First-principles data

1. SrSc₂(SeO₃)₄ (space group P1̄, #2), strontium on the scandium site, 1e (0.5, 0.5, 0), under optimal growth conditions for forming this defect: r2SCAN with HSE06 band edges (remark: further charges may be stable) formation energy with Fermi level at valence band top (charge +1) 2.26 eV, formation energy with Fermi level at valence band top (charge 0) 2.20 eV, formation energy with Fermi level at valence band top (charge -1) 3.51 eV
2. wurtzite BeO (space group P6₃mc, #186), vacancy on the beryllium sublattice, at the defect's most favorable μ limit: r2SCAN with HSE06 band edges (remark: further charges may be stable) formation energy with Fermi level at valence band top (charge +3) 2.48 eV, formation energy with Fermi level at valence band top (charge -1) 5.94 eV, formation energy with Fermi level at valence band top (charge -2) 9.35 eV